Cr₃Sr₈N₈ in C2/m, No. 12 by r2SCAN → magnetic moment 0.00 μB per atom
wesselsite (CuSrSi₄O₁₀) by r²SCAN+U → magnetic moment 0.06 μB per atom
V₂O₂IBr in Pmm2, No. 25 by r²SCAN+U+rVV10 → magnetic moment 0.00 μB per atom
Co₉ZrSc₂ in R3̄m, No. 166 by r2SCAN → magnetic moment 1.00 μB per atom
CuPdEuP₂ in I4̄m2, No. 119 by r2SCAN → magnetic moment 1.36 μB per atom
MnMg₃O₄ in Cmmm, No. 65 by r²SCAN+U → magnetic moment 0.00 μB per atom
Sr2CoSbO6 in C2/m by r²SCAN+U → magnetic moment 0.00 μB per atom
MnCuTe₃ in P1̄, No. 2 by r2SCAN → magnetic moment 0.61 μB per atom
VPtS₂ in P6₃/mmc, No. 194 by r2SCAN → magnetic moment 0.00 μB per atom
V₆CuO₁₅ in P1̄, No. 2 by r²SCAN+U → magnetic moment 0.00 μB per atom
FePbO₃ in R3̄, No. 148 by r²SCAN+U → magnetic moment 0.82 μB per atom
FeLi₆O₆ in R3̄, No. 148 by r²SCAN+U → magnetic moment 0.31 μB per atom
CoY₄Sb in P2₁/m, No. 11 by r2SCAN → magnetic moment 0.00 μB per atom
CrBrF₆ in P2₁, No. 4 by r²SCAN+rVV10 → magnetic moment 0.00 μB per atom
NaFeBr3 in Ama2 by r²SCAN+U+rVV10 → magnetic moment 0.00 μB per atom
Ce₂RbS₆ in Immm, No. 71 by r²SCAN+rVV10 → magnetic moment 0.11 μB per atom